Calculated properties

Within DFT-r2SCAN, Hf5Fe4Au (space group No. 123) is found to have a single-crystal elastic constant C33 of 287.7 GPa, a single-crystal elastic constant C44 of 71.07 GPa, a νH of 0.301, a polycrystalline longitudinal sound velocity of 4.541 km s⁻¹, an isotropic aggregate VS of 2.421 km s⁻¹ and a ΘD (elastic) of 319.3 K.
Within GFN1-xTB (tight binding), W3MoS6Se2 (space group No. 156) is found to have a single-crystal elastic constant C33 of 84.49 GPa, a single-crystal elastic constant C44 of 11.56 GPa and a νH of 0.257.
Cd2Zn2STe3 (space group R3m) was studied in DFT-r2SCAN, where its single-crystal elastic constant C33 equals 90.94 GPa, its single-crystal elastic constant C44 equals 16.40 GPa, its νH equals 0.338, its polycrystalline longitudinal sound velocity equals 3.567 km s⁻¹, its isotropic aggregate VS equals 1.766 km s⁻¹ and its ΘD (elastic) equals 191.1 K.
Within DFT-HSE06, BaPbCl4 (space group No. 123) is found to have a single-crystal elastic constant C33 of 62.60 GPa, a single-crystal elastic constant C44 of 7.07 GPa, a νH of 0.351, a polycrystalline longitudinal sound velocity of 3.391 km s⁻¹, an isotropic aggregate VS of 1.623 km s⁻¹ and a ΘD (elastic) of 173.3 K.
Within DFT-r2SCAN, Ru2CuNiAl4 (space group No. 99) is found to have a single-crystal elastic constant C33 of 212.6 GPa, a single-crystal elastic constant C44 of 113.9 GPa, a νH of 0.315, a polycrystalline longitudinal sound velocity of 6.358 km s⁻¹, an isotropic aggregate VS of 3.305 km s⁻¹ and a ΘD (elastic) of 470.1 K.
Within r2SCAN+D3(BJ), 1T-PtS2 (space group P-3m1) is found to have a single-crystal elastic constant C33 of 25.56 GPa, a single-crystal elastic constant C44 of 26.81 GPa and a νH of 0.211.
Within DFT-PBEsol, Cs2LiRhF6 (space group No. 164) is found to have a single-crystal elastic constant C33 of 65.65 GPa, a single-crystal elastic constant C44 of 4.34 GPa, a νH of 0.336, a polycrystalline longitudinal sound velocity of 2.871 km s⁻¹, an isotropic aggregate VS of 1.425 km s⁻¹ and a ΘD (elastic) of 185.6 K.
SrNiGa6 (space group No. 123) (on the lattice of CaNiGa6) was studied in DFT-HSE06, where its single-crystal elastic constant C33 equals 154.9 GPa, its single-crystal elastic constant C44 equals 35.50 GPa, its νH equals 0.278, its polycrystalline longitudinal sound velocity equals 4.667 km s⁻¹, its isotropic aggregate VS equals 2.589 km s⁻¹ and its ΘD (elastic) equals 328.2 K.
TeAsI (space group No. 156) was studied in rev-vdW-DF2, where its single-crystal elastic constant C33 equals 28.60 GPa, its single-crystal elastic constant C44 equals 11.80 GPa, its νH equals 0.242 and its direction-averaged hole mass mh (harmonic mean) equals 0.434 m_e.
W2N (ditungsten nitride) (space group No. 162) (on the lattice of Cr2N) was studied in DFT-PBEsol, where its single-crystal elastic constant C33 equals 1220 GPa, its single-crystal elastic constant C44 equals 432.5 GPa, its νH equals 0.367, its polycrystalline longitudinal sound velocity equals 7.841 km s⁻¹, its isotropic aggregate VS equals 3.595 km s⁻¹ and its ΘD (elastic) equals 572.8 K.
CaAsO3 (space group R-3) was studied in DFT-PBEsol, where its single-crystal elastic constant C33 equals 238.1 GPa, its single-crystal elastic constant C44 equals 29.82 GPa, its median photon energy hν for optical transitions equals 5.954 eV, its νH equals 0.363, its polycrystalline longitudinal sound velocity equals 6.812 km s⁻¹ and its isotropic aggregate VS equals 3.162 km s⁻¹.
Ti2WP2 (space group No. 127) (on the lattice of Ti2WB2) was studied in DFT-r2SCAN, where its single-crystal elastic constant C33 equals 555.4 GPa, its single-crystal elastic constant C44 equals 256.5 GPa, its νH equals 0.287, its polycrystalline longitudinal sound velocity equals 8.506 km s⁻¹, its isotropic aggregate VS equals 4.645 km s⁻¹ and its ΘD (elastic) equals 683.6 K.
K5CuO2Te (space group No. 123) was studied in DFT-PBEsol, where its single-crystal elastic constant C33 equals 51.24 GPa, its single-crystal elastic constant C44 equals 7.68 GPa, its νH equals 0.301, its polycrystalline longitudinal sound velocity equals 3.812 km s⁻¹, its isotropic aggregate VS equals 2.033 km s⁻¹ and its ΘD (elastic) equals 222.2 K.
ZrTiSn2Se2 (space group No. 99) was studied in DFT-r2SCAN, where its single-crystal elastic constant C33 equals 207.5 GPa, its single-crystal elastic constant C44 equals 5.18 GPa and its νH equals 0.375.
Sc4GaC2Sb (space group No. 187) was studied in DFT-HSE06, where its single-crystal elastic constant C33 equals 216.1 GPa, its single-crystal elastic constant C44 equals 62.22 GPa, its νH equals 0.220, its polycrystalline longitudinal sound velocity equals 6.489 km s⁻¹, its isotropic aggregate VS equals 3.890 km s⁻¹ and its ΘD (elastic) equals 493.0 K.
Ti2NbGe2 (space group No. 127) was studied in DFT-PBEsol, where its single-crystal elastic constant C33 equals 224.2 GPa, its single-crystal elastic constant C44 equals 110.1 GPa, its νH equals 0.249, its polycrystalline longitudinal sound velocity equals 6.399 km s⁻¹, its isotropic aggregate VS equals 3.700 km s⁻¹ and its ΘD (elastic) equals 487.5 K.